crystal & space group & system & functional & remark & result \\
\hline
β-Si3N4(0001) with 6.0 NH2 and 6.0 NH per nm² & - & surface Si atom (bonded to 3 N, and to O of the adsorbate; 1.5 Å below the adsorbate-free surface's top heavy atom) beside reacted W(CO)6 (turned into C6H2NO6W (with NH2 from the slab, on Si)), coverage 0.67 per nm² & r2SCAN+rVV10 & other products may be lower & shortest bond length Si-N 1.70 Å; longest bond length Si-N 1.71 Å; bond length Si-O (to the adsorbate) 1.71 Å \\
aluminum phosphide & F$\bar{4}$3m & As_Al at the (111) intrinsic stacking fault, net charge 0 e & r2SCAN (VASP) & - & Bader charge of As (on the site nearest the fault plane) 0.4 e; shortest As-P distance (on the site nearest the fault plane) 2.498 Å; displacement of As off its site (on the site nearest the fault plane) 0.02 Å; Bader charge of As (far from the fault) 0.4 e; shortest As-P distance (far from the fault) 2.503 Å; displacement of As off its site (far from the fault) 0.01 Å \\
the gas-phase reaction Y(vinyl)3 → YH(vinyl)2 + C2H2 & - & - & CCSD(T)//PBE0-D3(BJ) & not checked against measurements & reaction enthalpy at 298 K 190.2 kJ/mol \\
CCC adsorbed on Si-terminated tetragonal MoSi2(112) & - & - & r2SCAN+rVV10//rev-vdW-DF2 & the same calculation in rev-vdW-DF2 missed its lab check; the surface itself rearranges & formation energy (against CH4(g) and H2(g)) 5.63 eV \\
amorphous gallium-zinc oxide (5:1 Ga:Zn) & - & O atom (bonded to 3 Ga; 2.69 Å from the defect) at interstitial H (charge -1; as a hydroxyl; nearest metals Ga at 2.6 Å, Zn at 2.7 Å, Ga at 3.1 Å, Ga at 3.2 Å and Ga at 3.3 Å) & HSE06 on r2SCAN geometries & such values missed their lab check; a learned potential made the glass; metals trap two of the electrons, and in HSE06 such forms are almost never as stable as charge +1; includes a lasting rearrangement of the glass & quadrupole coupling C_Q of ¹⁷O 4.80 MHz \\
a regular O atom near the interface of amorphous SiO2 on amorphous InGaZnO4 (model 2) & - & 0.5 Å into the amorphous SiO2 from interface 2, total charge +1, reaction: O-H → H on another O, sought towards the channel's middle & HISS & one path at one site in one model; not checked against measurements & reverse barrier 0.13 eV \\
cubic zinc-blende GaN with 41.7% of the cations substituted by Er & - & zero external stress, random alloy modelled by one Ga$_{28}$Er$_{20}$N$_{48}$ SQS & r2SCAN+rVV10 & not checked against measurements & energy relative to the wurtzite phase 78.7 meV per formula unit \\
amorphous Ta2O5 with 4.7 OH per nm² & - & reaction O-H* + HfCp(OMe)3 → O-Hf(C5H5)(OMe)2* + MeOH (HfCp(OMe)3 = (cyclopentadienyl)trimethoxohafnium), 1.27 nm² cell & r2SCAN+rVV10 & one patch of a glass that a learned potential made; the slab has a lower form & length of the new Hf-O bond in the product 1.95 Å \\
180° ferroelectric domain wall lying in the (10$\bar{1}$0) plane of wurtzite CuI & - & IDB* zigzag inversion domain boundary, +3% biaxial strain perpendicular to the c axis & r2SCAN+rVV10 & not checked against measurements & wall energy 34.6 mJ/m²; barrier for the whole wall to move one step 106.6 mJ/m²; change in polarization across the wall 49.4 μC/cm² \\
amorphous gallium-zinc oxide (1:5 Ga:Zn) & - & O atom (neighbours Ga at 1.81 Å (which has 5 O), Ga at 1.83 Å (4 O), Zn at 1.92 Å (4 O); 3.01 Å from the defect) at an O vacancy holding one H (charge -1; as H on metal; the missing O was bonded to 2 Ga and 1 Zn; nearest metals Ga at 1.7 Å, Zn at 1.8 Å, Ga at 2.5 Å, Zn at 3.1 Å and Zn at 3.3 Å) & HSE06 on r2SCAN geometries & such values missed their lab check; a learned potential made the glass; metals trap two of the electrons, and in HSE06 such forms are almost never as stable as charge +1 & quadrupole coupling C_Q of ¹⁷O 4.13 MHz; field-gradient asymmetry η 0.46 \\
AlB2-type VB2 & P6/mmm & - & RPBE & not checked against measurements & ballistic conductance per area (across the (0001) plane) 1.15 ×10¹⁵ S/m²; ballistic conductance per area (across the (10-10) plane) 0.982 ×10¹⁵ S/m²; ballistic conductance per area (across the (11-20) plane) 0.987 ×10¹⁵ S/m²; ballistic conductance per area (across the (10-11) plane) 1.03 ×10¹⁵ S/m²; ballistic conductance per area (mean over all planes) 1.03 ×10¹⁵ S/m² \\
isolated system of one neutral yttrium atom and one neutral molybdenum atom & - & lowest state found, referenced to the free atoms & scalar-relativistic CCSD(T) & not checked against measurements & interaction energy (1.8 Å apart) 1.855 eV; interaction energy (2.2 Å apart) -1.268 eV \\
the gas-phase dissociative ionization e⁻ + WMe4 → WMe3 + CH3⁺ + 2 e⁻ & - & - & CCSD(T)//ωB97X-D3(BJ) & not checked against measurements & thermochemical threshold energy at 0 K 12.73 eV \\
one Ta atom on free-standing pristine monolayer GaS & - & - & rev-vdW-DF2 on r2SCAN+rVV10 geometries & the same calculation in r2SCAN+rVV10 missed its lab check & energy relative to the free atom (at the transition state for passing through) -2.90 eV \\
RhCp(CO)2 adsorbed on Rh(111) precovered with 12.7 H per nm² & - & A = 1.57 nm² & rev-vdW-DF2 & this method missed its lab check on clean surfaces & adsorption energy (negative if bound) -2.58 eV \\
reaction Co(EtCp)2* → Co(cyclo[C(CHCH3)CHCHCHCH])(EtCp)* + H* on Al/Co-terminated CoAl(110) & - & - & r2SCAN+rVV10//rev-vdW-DF2 & the same calculation in rev-vdW-DF2 missed its lab check; the slab's lower magnetic state isn't used & activation barrier from the adsorbed reactant 0.66 eV; energy of the transition state relative to the gas-phase reactant -1.14 eV \\
amorphous indium-gallium oxide (3:1 In:Ga) & - & O atom (bonded to 4 In at 2.11 to 2.26 Å), defect-free, melt-quenched sample 1 & LAK on r2SCAN geometries & such values missed their lab check; a learned potential made the glass & quadrupole coupling C_Q of ¹⁷O -2.71 MHz \\
Si(111), with one H on each top Si atom, after replacing 0.9 H per nm² by Cl & - & 1.15 nm² cell & rev-vdW-DF2//r2SCAN+rVV10 & r2SCAN+rVV10 missed its lab check on level shifts & shift of the vacuum level from the unmodified surface (against the potential deep in the slab) 0.20 eV \\
the gas-phase dissociation AlCl(AsH3) → AlCl + AsH3 & - & - & r2SCAN-D4//ωB97X-D3(BJ) & not checked against measurements & bond dissociation energy at 0 K 0.09 eV \\
Si-N bond scission by aqueous NH$_{3}$ in Si(NH$_{2}$)$_{3}$-N(SiH$_{3}$)$_{2}$ (a model cluster for Si3N4) & - & 3 additional explicit H₂O, etchant at 1 mol L⁻¹, associative reaction path & ωB97M-V/SMD//B3LYP-D4 & this method missed its lab check & electronic energy of the product complex relative to the separated reactants -49.0 kJ/mol \\
Zr & P63/mmc & interstitial Cu & r²SCAN & not checked against measurements & solution energy (against bulk Cu) 1.57 eV \\
SiH$_{2}$Cl$_{2}$/GaN(10$\bar{1}$0), clean surface & - & intact molecule, surface coverage 1.01 nm^-2 & HSE06-D3//r2SCAN+rVV10 & not checked against measurements; at best metastable, as a reacted form is lower in r2SCAN+rVV10 & adsorption energy (negative if bound) -0.86 eV \\
GaAs(110) (clean surface) & - & O atom (bonded to C, and to Ga of the surface; accepting an H bond from O) of intact adsorbed acetylacetone (enol), coverage 0.74 × 10¹⁴ cm⁻² & PBEsol ΔSCF on r2SCAN+rVV10 geometries & its lab check passed, but had no case like this; less sure, as electrons probably drifted into a level that the hole pulls down & core-level O 1s binding energy (from the vacuum level of the adsorbate-free surface, calibrated to one measured line) 537.54 eV \\
surface reaction SiFI* → SiF* + I* on the Si-terminated MnP-type RhSi(011) surface (axes b < a < c) & - & - & harmonic transition-state theory on RPBE//rev-vdW-DF2 & - & log10 of the forward rate constant in s⁻¹ (200 °C) 9.4; log10 of the forward rate constant in s⁻¹ (300 °C) 10.0; log10 of the forward rate constant in s⁻¹ (400 °C) 10.4; log10 of the backward rate constant in s⁻¹ (300 °C, per site at unit coverages) 10.4 \\
surface step NbCl$_{2}$* + H* ⟶ NbCl* + HCl* on NbSi$_{2}$(10$\bar{1}$2) terminated by Si & - & - & optB88-vdW//rev-vdW-DF2 & the same calculation in rev-vdW-DF2 missed its lab check; the surface itself rearranges & activation barrier from the separately adsorbed reactants 1.66 eV \\
YNiB$_{4}$ & I4/mmm & cell and coordinates from the r²SCAN meta-GGA & PBEsol & - & product ρλ of resistivity and mean free path (constant mean free path, along a) 23.2 ×10⁻¹⁶ Ω m²; product ρλ of resistivity and mean free path (constant mean free path, along c) 21.6 ×10⁻¹⁶ Ω m²; product ρλ of resistivity and mean free path (constant mean free path, from the conductivity's mean over directions) 22.6 ×10⁻¹⁶ Ω m² \\
polar orthorhombic (Pca21) Hf0.5Zr0.5O2 with La on 12.5% of the cation sites and Ta on 12.5% of the cation sites & - & stress-free, one quasi-random Hf12Zr12La4Ta4O64 cell, uniform polarization reversal with oxygen crossing the cation planes, through Pbcm & r2SCAN+rVV10 & not checked against measurements; the polar phase is strongly distorted & switching barrier 125.9 meV per formula unit; energy of the reversed state relative to the start, with the dopants left in place 5.3 meV per formula unit; spontaneous polarization (half the charge switched along c) 77.0 μC/cm² \\
SiH$_{3}$Cl* → SiH$_{2}$Cl* + H* on Si-terminated C54-TiSi$_{2}$(111) with 10.3 Cl/nm² preadsorbed & - & A = 1.36 nm² & RPBE//rev-vdW-DF2 & not checked against measurements; the surface itself rearranges; the layer rearranges into a lower form than its reference; an adsorbed state may be short-lived; the layer has a lower arrangement that the search missed; may include a further rebuilding of the surface & reaction energy (each species adsorbed separately) 0.36 eV \\
gaseous SeOF4 & - & name: tetrafluorooxoselenium & r2SCAN-D4//ωB97X-D3(BJ) & not checked against measurements & vertical ionization energy 12.86 eV; adiabatic ionization energy 11.99 eV; vertical electron affinity 1.60 eV; anion vertical detachment energy 5.12 eV \\
gas-phase dissociative electron attachment e⁻ + Al2Me6 → AlMe3⁻ + AlMe3 & - & - & CCSD(T)//ωB97X-D3(BJ) & not checked against measurements & thermochemical threshold energy at 0 K 0.87 eV \\
HZO & P2$_{1}$ & substitutional Ce on the Zr site, alloy with an ordered atomic arrangement & HSE06 & not checked against measurements & emission width at 300 K (hole capture at charge -1) 0.68 eV \\
amorphous In-Ga-Zn-O (In:Ga:Zn = 4:1:1) & - & O atom (bonded to 3 In and 1 Zn; 2.49 Å from the defect) at an O vacancy holding one H (charge -1; as H on metal; the missing O was bonded to 1 In and 2 Ga; nearest metals Zn at 1.7 Å, In at 1.8 Å, In at 2.3 Å, In at 2.4 Å and Ga at 3.5 Å) & LAK on r2SCAN geometries & such values missed their lab check; a learned potential made the glass; metals trap two of the electrons, and in HSE06 such forms are almost never as stable as charge +1 & quadrupole coupling C_Q of ¹⁷O 1.74 MHz \\